First-principles data

With optB88-vdW//r2SCAN+rVV10, we obtain for the reaction Hacac → C5H7O2* + H* (by C-H scission; Hacac = acetylacetone (enol)) on bare (110) face of tungsten (1.13 nm² cell) (remark: r2SCAN+rVV10 missed its lab check on barriers) an activation barrier from the adsorbed state of 0.21 eV and a transition-state energy referenced to the reactants at infinite separation of -2.21 eV. With ωB97M-V//ωB97X-D3(BJ), we obtain for gaseous LaCl(OiPr) (name: chloro(isopropoxo)lanthanum) (remark: not checked against measurements) an adiabatic electron affinity E_ea of 0.93 eV.